Task: estimate the a calculation of effective masses (r2SCAN on HSE06+D3's structure, without spin-orbit coupling) result for orthorhombic NaMgSb in Pnma, No. 62.
Answer: direction-averaged hole mass 0.49 mₑ, electron effective mass for density of states calculations 1.57 mₑ, m*e along the lightest axis 0.38 mₑ, heaviest principal electron mass 0.70 mₑ, CB to CB+1 separation ΔE at the CBM k-point 0.00 eV and valence-band DOS effective mass 1.01 mₑ

Experiment gives SnS (Pnma) a hole mass of 0.95 m_e (orthorhombic, density-of-states).
Task: estimate the r2SCAN, averaged at 300 K result for α-tin monosulfide.
Answer: direction-averaged hole mass 0.33 mₑ

Q: What does a calculation of effective masses (r2SCAN on HSE06's structure, without spin-orbit coupling) give for orthorhombic KLiTiO3 in Cmcm, No. 63?
A: The direction-averaged hole mass is 2.33 mₑ, the electron effective mass for density of states calculations is 2.95 mₑ, the m*e along the lightest axis is 1.19 mₑ, the heaviest principal electron mass is 17.95 mₑ, the CB to CB+1 separation ΔE at the CBM k-point is 0.94 eV and the valence-band DOS effective mass is 7.83 mₑ.

Q: What does r2SCAN+rVV10, averaged at 300 K give for orthorhombic PbSnS2 in Pmc21, No. 26?
A: The direction-averaged hole mass is 0.54 mₑ.

Task: estimate the r2SCAN+D4, averaged at 300 K result for trigonal Ge4TeSe3 in P3m1, No. 156.
Answer: direction-averaged hole mass 0.61 mₑ

Task: estimate the r2SCAN+rVV10, averaged at 300 K result for LiInSe2 in Pna21.
Answer: direction-averaged hole mass 1.29 mₑ

Q: What does r2SCAN+D4, averaged at 300 K give for monoclinic HfTiSe2S4 in Pm, No. 6?
A: The direction-averaged hole mass is 1.14 mₑ.

Task: estimate the r2SCAN, averaged at 300 K result for rhombohedral LaAgO2 in R-3m, No. 166.
Answer: direction-averaged hole mass 1.31 mₑ

Q: What does a calculation of effective masses (r2SCAN on HSE06's structure, without spin-orbit coupling) give for rhombohedral Li2GeTeO6 in R3, No. 146?
A: The direction-averaged hole mass is 6.32 mₑ, the electron effective mass for density of states calculations is 0.55 mₑ, the m*e along the lightest axis is 0.49 mₑ, the heaviest principal electron mass is 0.75 mₑ, the CB to CB+1 separation ΔE at the CBM k-point is 3.21 eV and the valence-band DOS effective mass is 19.40 mₑ.

Task: estimate the r2SCAN+rVV10, averaged at 300 K result for RaZn2As2 in I4/mmm.
Answer: direction-averaged hole mass 0.34 mₑ

Q: What does r2SCAN, averaged at 300 K give for trigonal CaMn2P2 in P-3m1, No. 164?
A: The direction-averaged hole mass is 0.49 mₑ.

Q: What does r2SCAN+rVV10, averaged at 300 K give for TlFeS2 in I-4m2?
A: The direction-averaged hole mass is 1.13 mₑ.

Q: What does PBE, averaged at 300 K give for tetragonal Ag2CuTaSe4 in P-42m, No. 111?
A: The direction-averaged hole mass is 0.92 mₑ.

Task: estimate the r2SCAN+D4, averaged at 300 K result for orthorhombic Lu2AgCuSe4 in Pmn21, No. 31.
Answer: direction-averaged hole mass 0.84 mₑ

Task: estimate the r2SCAN, averaged at 300 K result for tetragonal SrCaTiO4 in I4mm, No. 107.
Answer: direction-averaged hole mass 1.58 mₑ

Task: estimate the r2SCAN, averaged at 300 K result for CdSb2O6 in P-31m.
Answer: direction-averaged hole mass 4.35 mₑ